With HSE06 ΔSCF on r²SCAN+rVV10 geometries, we obtain for a surface Al atom (bonded to 3 O, and to Si of the adsorbate; 0.5 Å above the adsorbate-free surface's top heavy atom) beside intact adsorbed SiH2 on bare, unpassivated (0001) surface of the α polymorph of Al2O3 (0.73 nm⁻² coverage) (remark: its lab check passed, but had no case like this; its calibration, in a metal, may not carry over; at best metastable, as a reacted form is lower) an Al 2p3/2 binding energy (referenced to the vacuum level of the adsorbate-free surface, calibrated to one measured line) of 78.23 eV.